| Crystal | Space group | Functional | Result |
|---|---|---|---|
| V4MoCr3 | Pmmm, No. 47 | r2SCAN | average atomic basin volume of vanadium from Bader analysis 11.3 Å^3; average atomic basin volume of molybdenum from Bader analysis 18.1 Å^3; average atomic basin volume of chromium from Bader analysis 13.9 Å^3 |
| YIr2Al2 | P4/nmm, No. 129 | r2SCAN | average atomic basin volume of yttrium from Bader analysis 15.1 Å^3; average atomic basin volume of iridium from Bader analysis 30.9 Å^3; average atomic basin volume of aluminum from Bader analysis 6.2 Å^3 |
| PtTi3Te6 | R-3, No. 148 | r2SCAN | average atomic basin volume of platinum from Bader analysis 21.0 Å^3; average atomic basin volume of titanium from Bader analysis 11.2 Å^3; average atomic basin volume of tellurium from Bader analysis 32.7 Å^3 |
| Sc6GeS5 | C2/m, No. 12 | r2SCAN | average atomic basin volume of scandium from Bader analysis 10.9 Å^3; average atomic basin volume of germanium from Bader analysis 28.3 Å^3; average atomic basin volume of sulfur from Bader analysis 25.1 Å^3 |
| LiCoFeO4 | Imma | r²SCAN+U | average atomic basin volume of lithium from Bader analysis 3.0 Å^3; average atomic basin volume of cobalt from Bader analysis 7.2 Å^3; average atomic basin volume of iron from Bader analysis 6.7 Å^3; average atomic basin volume of oxygen from Bader analysis 11.8 Å^3 |
| WMoCo6 | Pmm2 | r2SCAN | average atomic basin volume of tungsten from Bader analysis 13.8 Å^3; average atomic basin volume of molybdenum from Bader analysis 13.1 Å^3; average atomic basin volume of cobalt from Bader analysis 11.0 Å^3 |
| Y8Si3Te3S | R-3m, No. 166 | r²SCAN+rVV10 | average atomic basin volume of yttrium from Bader analysis 19.2 Å^3; average atomic basin volume of silicon from Bader analysis 36.1 Å^3; average atomic basin volume of tellurium from Bader analysis 41.1 Å^3; average atomic basin volume of sulfur from Bader analysis 29.7 Å^3 |
| Sr4Ca5 | I4/mmm, No. 139 | r2SCAN | average atomic basin volume of strontium from Bader analysis 38.2 Å^3; average atomic basin volume of calcium from Bader analysis 57.4 Å^3 |
| CaC2O4·3H2O | P-1, No. 2 | r²SCAN+rVV10 | average atomic basin volume of calcium from Bader analysis 11.5 Å^3; average atomic basin volume of hydrogen from Bader analysis 1.9 Å^3; average atomic basin volume of carbon from Bader analysis 5.3 Å^3; average atomic basin volume of oxygen from Bader analysis 16.6 Å^3 |
| NiCu4Zn5 | P4/mmm, No. 123 | r2SCAN | average atomic basin volume of nickel from Bader analysis 12.2 Å^3; average atomic basin volume of copper from Bader analysis 12.6 Å^3; average atomic basin volume of zinc from Bader analysis 12.0 Å^3 |
| K2B12F12·4H2O | P-1, No. 2 | r2SCAN | average atomic basin volume of potassium from Bader analysis 20.4 Å^3; average atomic basin volume of hydrogen from Bader analysis 2.3 Å^3; average atomic basin volume of boron from Bader analysis 5.7 Å^3; average atomic basin volume of oxygen from Bader analysis 19.7 Å^3; average atomic basin volume of fluorine from Bader analysis 16.6 Å^3 |
| C30H22Co2N4O10 | P-1, No. 2 | r²SCAN+rVV10 | average atomic basin volume of nitrogen from Bader analysis 12.6 Å^3; average atomic basin volume of hydrogen from Bader analysis 4.6 Å^3; average atomic basin volume of cobalt from Bader analysis 10.5 Å^3; average atomic basin volume of carbon from Bader analysis 9.1 Å^3; average atomic basin volume of oxygen from Bader analysis 16.1 Å^3 |
| Y2Sc2Sn2O | I4/mmm | r2SCAN | average atomic basin volume of yttrium from Bader analysis 18.1 Å^3; average atomic basin volume of scandium from Bader analysis 11.7 Å^3; average atomic basin volume of tin from Bader analysis 41.1 Å^3; average atomic basin volume of oxygen from Bader analysis 13.2 Å^3 |
| Y2Ru2CP2 | C2/m, No. 12 | r2SCAN | average atomic basin volume of yttrium from Bader analysis 14.8 Å^3; average atomic basin volume of ruthenium from Bader analysis 16.7 Å^3; average atomic basin volume of carbon from Bader analysis 12.5 Å^3; average atomic basin volume of phosphorus from Bader analysis 19.9 Å^3 |
| LaYCu2GeSi | P3m1, No. 156 | r2SCAN | average atomic basin volume of lanthanum from Bader analysis 22.5 Å^3; average atomic basin volume of yttrium from Bader analysis 15.3 Å^3; average atomic basin volume of copper from Bader analysis 17.4 Å^3; average atomic basin volume of germanium from Bader analysis 24.7 Å^3; average atomic basin volume of silicon from Bader analysis 24.2 Å^3 |
| BaIr3Ga2 | P6/mmm, No. 191 | r2SCAN | average atomic basin volume of barium from Bader analysis 22.4 Å^3; average atomic basin volume of iridium from Bader analysis 21.2 Å^3; average atomic basin volume of gallium from Bader analysis 12.0 Å^3 |
| MgZr2S4 | P2/m, No. 10 | r2SCAN | average atomic basin volume of magnesium from Bader analysis 5.7 Å^3; average atomic basin volume of zirconium from Bader analysis 13.2 Å^3; average atomic basin volume of sulfur from Bader analysis 27.3 Å^3 |
| La3AgIn3Ge2 | P-62m | r2SCAN | average atomic basin volume of lanthanum from Bader analysis 24.2 Å^3; average atomic basin volume of silver from Bader analysis 23.0 Å^3; average atomic basin volume of indium from Bader analysis 25.9 Å^3; average atomic basin volume of germanium from Bader analysis 28.6 Å^3 |
| Ni2Pt | I41/amd | r2SCAN | average atomic basin volume of nickel from Bader analysis 10.2 Å^3; average atomic basin volume of platinum from Bader analysis 16.5 Å^3 |
| BaLaCuO2(BO3) | P4bm, No. 100 | r2SCAN | average atomic basin volume of barium from Bader analysis 22.3 Å^3; average atomic basin volume of lanthanum from Bader analysis 17.3 Å^3; average atomic basin volume of copper from Bader analysis 10.0 Å^3; average atomic basin volume of boron from Bader analysis 1.5 Å^3; average atomic basin volume of oxygen from Bader analysis 13.1 Å^3 |
| K2Ni2(SO4)3 | P213, No. 198 | r²SCAN+U | average atomic basin volume of potassium from Bader analysis 19.3 Å^3; average atomic basin volume of nickel from Bader analysis 8.8 Å^3; average atomic basin volume of sulfur from Bader analysis 3.4 Å^3; average atomic basin volume of oxygen from Bader analysis 14.4 Å^3 |
| HfPd2Pt | I4/mmm, No. 139 | r2SCAN | average atomic basin volume of hafnium from Bader analysis 12.2 Å^3; average atomic basin volume of palladium from Bader analysis 16.3 Å^3; average atomic basin volume of platinum from Bader analysis 19.2 Å^3 |
| BiAuOS | P21, No. 4 | r2SCAN | average atomic basin volume of bismuth from Bader analysis 19.3 Å^3; average atomic basin volume of gold from Bader analysis 28.4 Å^3; average atomic basin volume of oxygen from Bader analysis 13.3 Å^3; average atomic basin volume of sulfur from Bader analysis 25.0 Å^3 |
| CaRh3GeSi | P-6m2, No. 187 | r2SCAN | average atomic basin volume of calcium from Bader analysis 13.6 Å^3; average atomic basin volume of rhodium from Bader analysis 19.8 Å^3; average atomic basin volume of germanium from Bader analysis 14.4 Å^3; average atomic basin volume of silicon from Bader analysis 12.2 Å^3 |